1. In3P2As (P3m1, No. 156), neutral vacant As site, 24-atom cell: DFT (LDA) (remark: doubtful) net spin magnetization integrated over the cell 0.003 μ_B, largest local spin magnetic moment μ_spin 0.000 μ_B
2. YInSc3N5 (Cm, No. 8): DFT (PBEsol) electron effective mass m* 0.37 m_e
3. BP (P63/mmc, No. 194), two-dimensional crystal, 3 layers: DFT (r2SCAN) E_vac − E_CBM 4.87 eV
4. Cs2GeCS (P-6m2): DFT (PBEsol) cell parameter a 3.576 Å, cell parameter along the c axis 11.93 Å